Calculated properties

Formula & System & Method & Sr charge in Knizia's intrinsic atomic orbital scheme [e] & Ligand IAO charge, catecholate [e] & Average net charge per water ligand from IAO population analysis [e] & IAO charge on the hydroxide ligand [e] & Most positive H atomic charge (IAO) [e] \\
\hline
aqueous [Sr(C₆H₄O₂)(OH)(H₂O)₆]⁻ ion & distorted capped square antiprismatic, singlet, ligand bound by 2 phenolic O; ligand, in any protonation state: catecholate & ωB97M-V/SMD//B3LYP-D4 with no outer waters & 1.79 & -1.65 & -0.07 & -0.70 & 0.420 \\